Computed values

Ba₃AgCr₄P₈O₃₂ (space group P1) was studied in hybrid DFT (HSE06), where its density equals 3.80 g/cm³ and its energy above competing phases equals 68 meV/atom.
Within r²SCAN+rVV10, VRh₂Te₂ (space group Pbam) is found to have a density of 8.48 g/cm³, an energy above competing phases of 128 meV/atom, a cohesive energy of 4.69 eV/atom and a states at Fermi level of 0.68 per eV per atom.
Al₂SbAs (space group I4̄2d) was studied in DFT (r2SCAN), where its density equals 4.01 g/cm³, its energy above competing phases equals 20 meV/atom and its cohesive energy equals 3.58 eV/atom.
VSbO₅ (space group C2/c) was studied in r²SCAN+U, where its density equals 4.16 g/cm³ and its energy above competing phases equals -34 meV/atom.
Sn₂Rh₂Ba (space group I4/mmm) was studied in DFT (PBEsol), where its density equals 8.25 g/cm³, its energy above competing phases equals -1 meV/atom and its states at Fermi level equals 0.41 per eV per atom.
Within r²SCAN+rVV10, SnBeAg₂S₄ (space group I4̄) is found to have a density of 4.68 g/cm³, an energy above competing phases of 17 meV/atom and a cohesive energy of 3.77 eV/atom.
AlSc₃N₂ (space group P6₃/mmc) was studied in r²SCAN+rVV10, where its density equals 3.64 g/cm³, its energy above competing phases equals 60 meV/atom, its cohesive energy equals 5.95 eV/atom and its states at Fermi level equals 0.35 per eV per atom.
FeMg₁₄SrSi₈O₃₂ (space group P1̄) was studied in r²SCAN+U, where its density equals 3.39 g/cm³ and its energy above competing phases equals 39 meV/atom.
CaGa2I6 (space group P42/m) was studied in r²SCAN+rVV10, where its density equals 4.07 g/cm³ and its cohesive energy equals 2.83 eV/atom.
ScCuSeS (space group P3m1) was studied in r²SCAN+rVV10, where its density equals 4.68 g/cm³ and its cohesive energy equals 4.90 eV/atom.
Cr₄Cu₃YO₁₂ (space group Im3̄) was studied in r²SCAN+U, where its density equals 5.90 g/cm³ and its energy above competing phases equals -18 meV/atom.
Within r²SCAN+rVV10, Hg₈PdAs₁₅ (space group P1) is found to have a density of 7.88 g/cm³, a cohesive energy of 2.30 eV/atom and a states at Fermi level of 0.27 per eV per atom.
Within r²SCANh, Ti₄MgN₅ (space group I4/m) is found to have a density of 5.04 g/cm³ and an energy above competing phases of -2 meV/atom.
Within DFT (r2SCAN), CdTi₂N (space group P6₃/mmc) (nonmagnetic calculation) is found to have a density of 6.47 g/cm³, a cohesive energy of 4.91 eV/atom and a states at Fermi level of 0.48 per eV per atom.
Within DFT (r2SCAN), Ti₈Sb (space group R3̄) is found to have a density of 5.18 g/cm³, an energy above competing phases of 33 meV/atom, a cohesive energy of 4.61 eV/atom and a states at Fermi level of 0.55 per eV per atom.
Within DFT (r2SCAN), trirutile MgSb₂O₆ is found to have a density of 5.99 g/cm³, an energy above competing phases of -139 meV/atom and a cohesive energy of 4.60 eV/atom. Measurements on it find a density of 5.7 g/cm³ (bystromite).
Within DFT (r2SCAN), Th₄Ge₃N₂ (space group C2/m) is found to have a density of 8.99 g/cm³, an energy above competing phases of 41 meV/atom, a cohesive energy of 6.24 eV/atom and a states at Fermi level of 0.12 per eV per atom.
NbBi₁₅Ba₈O₄₈ (space group P312) was studied in DFT (r2SCAN), where its density equals 6.75 g/cm³, its energy above competing phases equals 8 meV/atom and its cohesive energy equals 4.25 eV/atom.
Within HSEsol, Al₈Ga₇CuSb₁₆ (space group P1) is found to have a density of 5.01 g/cm³ and an energy above competing phases of 49 meV/atom.
Within r²SCAN+rVV10, Sc2GeSe (space group R-3m) is found to have a density of 4.85 g/cm³, an energy above competing phases of 6 meV/atom, a cohesive energy of 5.24 eV/atom and a states at Fermi level of 0.15 per eV per atom.
W₂Zn₂SrBa₃O₁₂ (space group R3m) was studied in r²SCAN+rVV10, where its density equals 7.57 g/cm³, its energy above competing phases equals 6 meV/atom and its cohesive energy equals 5.92 eV/atom.
Y₃GeS₂ (space group P3̄m1) was studied in r²SCAN+rVV10, where its density equals 4.95 g/cm³, its energy above competing phases equals 63 meV/atom, its cohesive energy equals 5.79 eV/atom and its states at Fermi level equals 0.29 per eV per atom.
Within DFT (r2SCAN), TlAgY₂ (space group Fm3̄m) is found to have a density of 7.97 g/cm³, an energy above competing phases of 9 meV/atom, a cohesive energy of 3.73 eV/atom and a states at Fermi level of 0.62 per eV per atom.
Within DFT (r2SCAN), In₂Y₅O (space group Pnma) is found to have a density of 5.62 g/cm³, an energy above competing phases of 90 meV/atom, a cohesive energy of 4.62 eV/atom and a states at Fermi level of 0.51 per eV per atom.
ZnRhLa (space group Pnma) was studied in r²SCAN+rVV10, where its density equals 8.42 g/cm³, its energy above competing phases equals 6 meV/atom, its cohesive energy equals 4.59 eV/atom and its states at Fermi level equals 0.48 per eV per atom.
Within DFT (r2SCAN), Sc₃GeTe₂ (space group Fddd) is found to have a density of 5.32 g/cm³, an energy above competing phases of -8 meV/atom, a cohesive energy of 4.68 eV/atom and a states at Fermi level of 0.43 per eV per atom.
Al₇InLa₇SbO₂₄ (space group P1) was studied in r²SCANh, where its density equals 6.55 g/cm³ and its energy above competing phases equals 69 meV/atom.
Sn₂Te₃ (space group Pnma) was studied in r²SCAN+rVV10, where its density equals 6.30 g/cm³, its energy above competing phases equals 43 meV/atom, its cohesive energy equals 3.08 eV/atom and its states at Fermi level equals 0.12 per eV per atom.
CuIrY (space group Imma) was studied in r²SCAN+rVV10, where its density equals 11.36 g/cm³, its energy above competing phases equals -8 meV/atom, its cohesive energy equals 5.95 eV/atom and its states at Fermi level equals 0.47 per eV per atom.
RuBi₂Ba₃O₉ (space group P1̄) was studied in DFT (r2SCAN), where its density equals 7.59 g/cm³, its energy above competing phases equals 2 meV/atom and its cohesive energy equals 4.86 eV/atom.
Within DFT (r2SCAN), Li4P2O7 (space group P-1) is found to have a density of 2.36 g/cm³, an energy above competing phases of -5 meV/atom and a cohesive energy of 5.06 eV/atom.
Within B3LYP, In8ZrSi7O28 (space group Cm) is found to have a density of 4.93 g/cm³ and an energy above competing phases of 35 meV/atom.